a free-standing (-111) film of 6 cation layers cut from monoclinic (P21/c) HfO2, bare, doped with 1 Ta for Hf and 1 N for O per 44 Å² cell, dopants in the outermost cation layer by LDA on r2SCAN+rVV10 geometries (remark: the same calculation in r2SCAN+rVV10 missed its lab check) => segregation energy from the film's middle (negative if favorable) -0.438 eV per Ta